Simulation summary

Calculations on the reaction AlH3(N(CH3)3)* → AlH2(N(CH3)3)* + H* on Ru(0001) precovered with 11.8 F per nm² (1.02 nm² cell) with rev-vdW-DF2 (remark: this method missed its lab check on clean surfaces' barriers; the saddle has no imaginary mode on a rigid slab; any barrier to entering the layer is left out; the saddle is mainly another motion than the bond's breaking) yield an ETS relative to the gas-phase reactant of -4.33 eV.
Calculations on the reaction Ni(dmap)2* → Ni(CH3N(CH3)CH2C(CH3)O)(dmap)* + H* on Al/Ni-terminated NiAl(110) precovered with 2.4 CH3 per nm² (1.64 nm² cell, dmap: 1-dimethylamino-2-propoxide) with rev-vdW-DF2 (remark: this method missed its lab check on clean surfaces' barriers; any barrier to entering the layer is left out) yield an ETS relative to the gas-phase reactant of -0.59 eV.
Calculations on the reaction CH3CH2OH* → CH3CH2O* + H* on Mo(110) precovered with 10.7 O per nm² (1.12 nm² cell) with optB88-vdW//rev-vdW-DF2 (remark: the same calculation in rev-vdW-DF2 missed its lab check on clean surfaces' barriers; the layer has a lower arrangement that the search missed; any barrier to entering the layer is left out) yield an ETS relative to the gas-phase reactant of -0.50 eV.
With r2SCAN+rVV10//rev-vdW-DF2, we obtain for the reaction Co(iPr-dad)2* → Co(iPr-dad)* + iPr-dad* on Co/Si-terminated CoSi(100) precovered with 3.8 I per nm² (1.56 nm² cell, iPr-dad: 1,4-diisopropyl-1,4-diazabutadiene) (remark: the same calculation in rev-vdW-DF2 missed its lab check on clean surfaces' barriers; the barrier may be too high, as the path starts above the reactants' lowest state; the search may have missed a lower arrangement of the layer; a lower path may have been missed; any barrier to entering the layer is left out; DFT didn't follow the whole path; the slab's lower magnetic state isn't used) an ETS relative to the gas-phase reactant of -0.80 eV.
Calculations on the elementary step CH₃CH(CH₃)OH* → CH₃C(CH₃)OH* + H* on Rh(111) precovered with 1.9 cyclopentadienyl groups per nm² (slab area 1.57 × 10⁻¹⁴ cm² per cell) with r2SCAN+rVV10//rev-vdW-DF2 (remark: the same calculation in rev-vdW-DF2 missed its lab check on clean surfaces' barriers; any barrier to entering the layer is left out; the slab's lower magnetic state isn't used) yield an ETS relative to the gas-phase reactant of -0.06 eV.
With optB88-vdW//rev-vdW-DF2, we obtain for SiH₂I₂* → SiHI₂* + H* on F-precovered, Si-terminated NbSi₂(10-12) (16.3 F/nm²) (slab area 1.53 × 10⁻¹⁴ cm² per cell) (remark: the same calculation in rev-vdW-DF2 missed its lab check on clean surfaces' barriers; the layer has a lower arrangement that the search missed; the surface itself rearranges; the layer rearranges into a higher form than its reference, and a lower one may exist; may include a further rebuilding of the surface; only an estimate, as no saddle converged) an ETS relative to the gas-phase reactant of 1.60 eV.
Calculations on the reaction Ti(CH3)Cl3* → Ti(CH3)Cl2* + Cl* on Al-terminated Al3Ti(110) precovered with 17.1 Al per nm² (1.4 nm² cell) with RPBE//rev-vdW-DF2 (remark: DFT didn't follow the whole path) yield an ETS relative to the gas-phase reactant of 0.62 eV.
Calculations on MoF₆* → MoF₅* + F* on the Si-terminated Mo₃Si(110) surface with 5.9 CH₃/nm² preadsorbed (slab area 1.35 × 10⁻¹⁴ cm² per cell) with rev-vdW-DF2 (remark: this method missed its lab check on clean surfaces' barriers; the layer rearranges into a higher form than its reference, and a lower one may exist; any barrier to entering the layer is left out; DFT didn't follow the whole path) yield an ETS relative to the gas-phase reactant of -1.10 eV.
Calculations on Ta(CH₃)₃Cl₂* → Ta(CH₃)₃Cl* + Cl* on H-precovered, Al-terminated Al₃Ta(110) (17.2 H/nm²) (slab area 1.4 × 10⁻¹⁴ cm² per cell) with optB88-vdW//rev-vdW-DF2 (remark: the same calculation in rev-vdW-DF2 missed its lab check on clean surfaces' barriers; the barrier may be too high, as the path starts above the reactants' lowest state; the surface itself rearranges; the layer rearranges into a higher form than its reference, and a lower one may exist; the search may have missed a lower arrangement of the layer; may include a further rebuilding of the surface; any barrier to entering the layer is left out) yield an ETS relative to the gas-phase reactant of 0.03 eV.
Calculations on the Si₂H₆* → SiH₃SiH₂* + H* step on an Ir(111) slab with 2.5 Me-amd per nm² already adsorbed (1.61 nm² cell, Me-amd: N,N'-dimethylacetamidinate) with rev-vdW-DF2 (remark: this method missed its lab check on clean surfaces' barriers; the saddle is mainly another motion than the bond's breaking; further bonds break past the saddle) yield an ETS relative to the gas-phase reactant of -0.17 eV.
With RPBE//rev-vdW-DF2, we obtain for SiH₂(CH₃)₂* dissociation into SiH₂CH₃* and CH₃* on Ni(111) (remark: the path may rise further; it probably has a faster way to split; only an estimate, as no saddle converged; further bonds break past the saddle) an ETS relative to the gas-phase reactant of 0.37 eV.
With rev-vdW-DF2, we obtain for the elementary step SiCl₄* → SiCl₃* + Cl* on the Si termination of tetragonal MoSi₂(112) at 6.5 nm⁻² Br precoverage (slab area 1.24 × 10⁻¹⁴ cm² per cell) (remark: this method missed its lab check on clean surfaces' barriers; the layer has a lower arrangement that the search missed; the surface itself rearranges; the layer rearranges into a higher form than its reference, and a lower one may exist) an ETS relative to the gas-phase reactant of 1.45 eV.
With RPBE//rev-vdW-DF2, we obtain for the dissociative step Si₂H₆* → 2 SiH₃* on the Si-terminated NiSi₂(111) slab precovered to 15.6 Si nm⁻² (slab area 1.15 × 10⁻¹⁴ cm² per cell) an ETS relative to the gas-phase reactant of 1.56 eV and a transition-state energy relative to that on the clean surface, both referenced to the gas phase of 0.29 eV.
With rev-vdW-DF2, we obtain for the reaction SiHCl3* → SiHCl2* + Cl* on Ru/Si-terminated CsCl-type RuSi(110) precovered with 12.3 O per nm² (0.97 nm² cell) (remark: this method missed its lab check on clean surfaces' barriers; the layer has a lower arrangement that the search missed; the barrier may be too high, as the path starts above the reactants' lowest state; the surface itself rearranges; counts from the reactant's rearranged layer; the top may be too high, as its layer is in a higher form than the reactant's; the search may have missed a lower arrangement of the layer; may include a further rebuilding of the surface) an ETS relative to the gas-phase reactant of 2.60 eV.
Calculations on the reaction Ru(chd)(CO)3* → Ru(CO)3* + chd* on Al-terminated RuAl(100) precovered with 4.3 C2H5 per nm² (1.61 nm² cell, chd: 1,3-cyclohexadiene) with optB88-vdW//rev-vdW-DF2 (remark: the same calculation in rev-vdW-DF2 missed its lab check on clean surfaces' barriers; any barrier to entering the layer is left out) yield an ETS relative to the gas-phase reactant of -0.12 eV.
Calculations on the dissociation of adsorbed SiHBr₃ into adsorbed SiBr₃ and adsorbed H on the Si-terminated (021) surface of ZrSi₂ (c < a < b setting) with RPBE//rev-vdW-DF2 yield an ETS relative to the gas-phase reactant of 0.51 eV.
Calculations on the surface reaction CH₃CHCH₂* → CH₂CHCH₂* + H* over IrSi(011), Si-terminated, axes b < a < c, with a preadsorbed Cl density of 5.1 per nm² (slab area 1.57 × 10⁻¹⁴ cm² per cell) with rev-vdW-DF2 (remark: this method missed its lab check on clean surfaces' barriers; the layer rearranges into a higher form than its reference, and a lower one may exist; any barrier to entering the layer is left out) yield an ETS relative to the gas-phase reactant of -0.08 eV.
Calculations on the reaction Al(C2H5)3* → Al(C2H5)2* + C2H5* on Al/Co-terminated CoAl(110) precovered with 4.4 Cl per nm² (0.91 nm² cell) with optB88-vdW//rev-vdW-DF2 (remark: the same calculation in rev-vdW-DF2 missed its lab check on clean surfaces' barriers; the saddle has no imaginary mode on a rigid slab; the layer rearranges into a higher form than its reference, and a lower one may exist) yield an ETS relative to the gas-phase reactant of -0.84 eV.
With rev-vdW-DF2, we obtain for the reaction SiH3CH3* → SiH2CH3* + H* on Si-terminated CoSi2(111) precovered with 9.9 Cl per nm² (1.12 nm² cell) (remark: this method missed its lab check on clean surfaces' barriers; the layer has a lower arrangement that the search missed; the surface itself rearranges; the layer rearranges into a higher form than its reference, and a lower one may exist; may include a further rebuilding of the surface) an ETS relative to the gas-phase reactant of 2.07 eV.
Calculations on the reaction Ni(CH2CHCH2)(Cp)* → Ni(cyclo[CCHCHCHCH])(CH2CHCH2)* + H* on Ni/Si-terminated NiSi(111) precovered with 7.8 Ni per nm² (1.16 nm² cell) with r2SCAN+rVV10//rev-vdW-DF2 (remark: the same calculation in rev-vdW-DF2 missed its lab check on clean surfaces' barriers) yield an ETS relative to the gas-phase reactant of -3.53 eV.
With rev-vdW-DF2, we obtain for the reaction ScCp3* → ScCp2* + (Cp)* on Al/Sc-terminated Al3Sc(111) precovered with 2.5 (Cp) per nm² (slab area 2.03 × 10⁻¹⁴ cm² per cell) (remark: this method missed its lab check on clean surfaces' barriers; any barrier to entering the layer is left out; only an estimate, as no saddle converged) an ETS relative to the gas-phase reactant of -0.17 eV.
Calculations on the reaction Ti(N(CH3)2)3(Cp)* → Ti(N(CH3)2)3* + (Cp)* on Si-terminated C54-TiSi2(111) precovered with 17.6 Ti per nm² (slab area 1.82 × 10⁻¹⁴ cm² per cell) with rev-vdW-DF2 (remark: this method missed its lab check on clean surfaces' barriers; the program warned about an electronic state) yield an ETS relative to the gas-phase reactant of -3.56 eV.
With optB88-vdW//rev-vdW-DF2, we obtain for the reaction Si3H8* → SiH3SiH2* + SiH3* on Ni-terminated δ-Ni2Si(100) (axes b < a < c) precovered with 5.7 CO per nm² (slab area 1.05 × 10⁻¹⁴ cm² per cell) (remark: the same calculation in rev-vdW-DF2 missed its lab check on clean surfaces' barriers; the barrier may be too high, as the path starts above the reactants' lowest state) an ETS relative to the gas-phase reactant of -0.45 eV.
Calculations on scission of Si₃H₈* into SiH₃SiH₂* and SiH₃* on Si-terminated WSi₂ (112) in its tetragonal form, precovered with 14.5 F atoms per nm² (slab area 1.24 × 10⁻¹⁴ cm² per cell) with r2SCAN+rVV10//rev-vdW-DF2 (remark: the same calculation in rev-vdW-DF2 missed its lab check on clean surfaces' barriers; the layer has a lower arrangement that the search missed; the surface itself rearranges; counts from the reactant's rearranged layer; may include a further rebuilding of the surface; a lower path may have been missed; only an estimate, as no saddle converged) yield an ETS relative to the gas-phase reactant of 2.10 eV.